Simulation summary

LiTaO3 (R3c), LiNbO3-type structure, in tension along [10-10], other stresses relaxed by r2SCAN meta-GGA → distance between the Li-O neighbours that the load stretches most (at 9.5% tensile strain) 2.397 Å, distance between the Li-O neighbours that the load stretches most (at 10% tensile strain) 2.463 Å
LN (LiNbO3) (#161), LiNbO3 prototype, isotropic in-plane tensile strain in (10-10), out-of-plane dimension relaxed by r2SCAN meta-GGA → distance between the Li-O neighbours that the load stretches most (at 0% biaxial strain) 2.049 Å, distance between the Li-O neighbours that the load stretches most (at 0.8% biaxial strain) 2.076 Å, distance between the Li-O neighbours that the load stretches most (at 2% biaxial strain) 2.121 Å, distance between the Li-O neighbours that the load stretches most (at 4% biaxial strain) 2.219 Å, distance between the Li-O neighbours that the load stretches most (at 5% biaxial strain) 2.305 Å, distance between the Li-O neighbours that the load stretches most (at 6% biaxial strain) 2.425 Å